{"compound": "Ge(100)(2×1) with 0.5 ML OH and 0.5 ML H paired on each dimer, with OH confined to one side of the row", "system": "Si atom (in ClH2Si; bonded to 2 H and Cl, and to O of the surface) of the adsorbed product of the step O-H* + SiH2Cl2 → O-SiH2Cl* + HCl, adsorbed at a surface density of 0.78 × 10¹⁴ per cm²", "method": "r2SCAN ΔSCF on r2SCAN+rVV10 geometries", "remark": "not checked against measurements; the product may have lower forms", "Si 2p3/2 core-level shift (CLS) referenced to Si with 2 H and 2 Cl neighbors in the free SiH₂Cl₂ molecule [eV]": -2.18, "initial-state contribution to the Si 2p3/2 core-level shift relative to Si bonded to 2 H and 2 Cl in gas-phase SiH₂Cl₂ [eV]": -0.64, "final-state component of the Si 2p3/2 CLS vs Si bonded to 2 H and 2 Cl in SiH₂Cl₂(g) [eV]": -1.54}
{"compound": "(2×2) adatom and rest-atom reconstruction of bare Si(111)", "system": "Si atom (bonded to 3 C and N) of intact adsorbed SiMe3(NMe2), adsorbed at a surface density of 0.65 × 10¹⁴ per cm²", "method": "HSE06 ΔSCF on r2SCAN+rVV10 geometries", "remark": "not checked against measurements; the real surface's full reconstruction is left out", "Si 2p3/2 XPS chemical shift vs. Si bonded to N and 3 C in gas-phase DMATMS [eV]": 0.97}
{"compound": "non-crystalline SiO₂ carrying 4.1 OH per nm² of surface", "system": "Si atom (in C3H9OSi; bonded to H, O and C, and to O of the surface) of the adsorbed product of the step O-H* + SiHMe(OEt)2 → O-SiHMe(OEt)* + EtOH, adsorbed at a surface density of 0.69 × 10¹⁴ per cm²", "method": "r2SCAN ΔSCF on r2SCAN+rVV10 geometries", "remark": "not checked against measurements; one small patch, and a learned potential made the glass; the surface is metastable, as it has a lower form; the product may have lower forms", "core-level Si 2p3/2 binding-energy shift (relative to Si bonded to H, 2 O and C in gaseous SiHMe(OEt)2) [eV]": 0.54, "initial-state part of the Si 2p3/2 shift (relative to Si bonded to H, 2 O and C in gaseous SiHMe(OEt)2) [eV]": 1.09, "final-state (screening) part of the Si 2p3/2 shift (relative to Si bonded to H, 2 O and C in gaseous SiHMe(OEt)2) [eV]": -0.55}
{"compound": "adsorbate-free Ir(111)", "system": "Si atom (in a molecule with no bond to the surface; bonded to 3 H and N) of intact adsorbed SiH3(NiPr2), adsorbed at a surface density of 0.98 × 10¹⁴ per cm²", "method": "PBEsol ΔSCF on r2SCAN+rVV10 geometries", "remark": "not checked against measurements; at best metastable, as a reacted form is lower; the hole is probably overscreened in this small cell", "Si 2p3/2 CLS (reference: Si bonded to 3 H and N in SiH₃(NiPr₂) gas, WF of the adsorbate-free surface added) [eV]": -0.27}
{"compound": "Si₀.₅Ge₀.₅(100)-(2×1):H with one H per dimer atom", "system": "Si atom (in SiH3; bonded to 3 H, and to Si of the surface) of the adsorbed product of the step Si-H* + SiH3(NiPr2) → Si-SiH3* + HNiPr2, adsorbed at a surface density of 0.82 × 10¹⁴ per cm²", "method": "PBEsol ΔSCF on r2SCAN+rVV10 geometries", "remark": "not checked against measurements; one random arrangement of the alloy; the product may have lower forms", "ΔBE(Si 2p3/2) vs. Si bonded to 3 H and N in SiH₃(NiPr₂)(g) [eV]": -1.64}
{"compound": "gaseous disilane (Si2H6)", "system": "Si atom (bonded to 3 H and Si; one of 2 alike), isolated gas-phase molecule", "method": "all-electron r2SCAN ΔSCF on r2SCAN+rVV10 geometries", "silicon 2p3/2 core-electron binding energy shift (ΔCEBE) from Si bonded to 4 H in gaseous SiH₄ [eV]": -0.51}
{"compound": "(0001) surface of β-Si₃N₄ with NH₂ and NH coverages of 6.0 and 6.0 nm⁻²", "system": "Si atom (in H8NSi3; bonded to 3 H and N; one of 2 alike) of the adsorbed product of the step N-H* + SiH3(NSi2H6) → N-SiH2(NSi2H6)* + H2, adsorbed at a surface density of 0.67 × 10¹⁴ per cm²", "method": "PBEsol ΔSCF on r2SCAN+rVV10 geometries", "remark": "not checked against measurements; the product may have lower forms", "ΔBE(Si 2p3/2) vs. Si bonded to 3 H and N in SiH₃(NSi₂H₆)(g) [eV]": -1.52}
{"compound": "adsorbate-free Rh(111)", "system": "Si atom (in SiH; bonded to H, and to 3 Rh of the surface) of reacted SiH2 (split into SiH (on Rh) and H (on Rh)), adsorbed at a surface density of 1.01 × 10¹⁴ per cm²", "method": "RPBE ΔSCF on r2SCAN+rVV10 geometries", "remark": "not checked against measurements; other products may be lower", "shift in Si 2p3/2 core ionisation energy (binding energy plus adsorbate-free surface work function) relative to silicon attached to 2 H in SiH₂ gas [eV]": -4.23}